Compound, Space group, System, Functional, Remark, Result
C-type yttrium(III) oxide, -, "Sb_Y defect, Y sublattice position coordinated by 6 O atoms, mean separation 2.28 Å, total spin magnetization 0 μB (charge state 0), 1 μB (charge state -1), metastable state of the -1 defect", HSE, one charge is never the lowest (negative U); the host also self-traps holes; such values missed their lab check, emission width at 0 K (hole capture at charge -1) 0.48 eV
uncovered (111) face of CoSi2 with a terminal silicon–cobalt–silicon trilayer, -, "Cl atom (in Cl2MoO; bonded to Mo, and to Si of the surface) of reacted MoOCl4 (split into Cl2MoO (on Co and Si), Cl (on Si) and Cl (on Co and Si)), 0.91 nm⁻² coverage", r²SCAN ΔSCF on r²SCAN+rVV10 geometries, not checked against measurements; other products may be lower, "core-level Cl 2p3/2 binding-energy shift (relative to Cl bonded to Mo in gaseous MoOCl4, after adding the adsorbate-free surface's work function) -2.09 eV; initial-state part of the Cl 2p3/2 shift (relative to Cl bonded to Mo in gaseous MoOCl4, after adding the adsorbate-free surface's work function) 0.06 eV; final-state (screening) part of the Cl 2p3/2 shift (relative to Cl bonded to Mo in gaseous MoOCl4, after adding the adsorbate-free surface's work function) -2.15 eV"
α-cristobalite SiO2(101) with a single-silanol density of 4.9 nm⁻², -, "band of the Si-O stretch of OH bonded to Hf and Si (mixed with the torsion of OH bonded to Si; 2 modes per cell) at the reacting site before the step Hf-O-H* + Ti(OMe)4 → Hf-O-Ti(OMe)3* + MeOH (earlier: HfCl4 binds at O-H and loses Cl as HCl, then H2O replaces the grafted group's Cl with OH, releasing HCl (three times)), supercell cross-section 1.6 nm²", r²SCAN+rVV10, -, mean length of the stretching bonds 1.668 Å; Cartesian force constant between the bond's two atoms (along the bond) 19.9 eV/Å²; share of the named motion in the band 48 %
solid Mg(C6H8B)2 (C6H8B has SMILES CB1C=C[CH-]C=C1), -, "molecular solid, space group: P21/c, formula units per primitive cell: 2", PBE0-D4//rev-vdW-DF2, the same calculation in rev-vdW-DF2 missed its lab check on differences between like compounds, static sublimation energy (no vibrations) 83.9 kJ/mol; sublimation enthalpy at 298 K 78.1 kJ/mol; D4 dispersion part of the static sublimation energy 85.7 kJ/mol
anatase (titania), -, "Fe_Ti defect, total magnetic moment 5 μB for q = -1 and 4 μB for q = -2", HSE, such energies were too low in their lab check, vertical photoionization energy (electron release from charge -2) 0.78 eV
unfunctionalized AlN(10-10), -, "ordered monolayer of the amine C18H39N (R-NH2 → RNH2*, R = octadecyl), 2.59 × 10¹⁴ molecules/cm², 2 per cell", rev-vdW-DF2, "this kind of calculation missed its lab check; protons moved, so the layer isn't quite the equation's product", "monolayer thickness (from the uncoated surface's top atom to the molecules', not counting H) 12.6 Å"
"product complex (PC) for WCl4F + HF → WCl3F2 + HCl (protolysis, gas phase)", -, multiplicity: doublet, r²SCAN-D4//ωB97X-D3(BJ), not checked against measurements; strong spin-orbit coupling is left out, enthalpy at 298 K relative to the separated reactants -56.8 kJ/mol
wolfram (W), Im-3m, "ordered Sc-for-W substitution (1 per 16 W sites), uncharged W15Sc ordered cell, symmetry Pm-3m, pulled along [100] under uniaxial stress", r²SCAN, -, true tensile stress (at 1% tensile strain) 3.86 GPa; true tensile stress (at 2.5% tensile strain) 9.22 GPa; true tensile stress (at 5% tensile strain) 17.0 GPa; true tensile stress (at 7.5% tensile strain) 22.8 GPa; true tensile stress (at 10% tensile strain) 26.8 GPa; true tensile stress (at 12.5% tensile strain) 29.9 GPa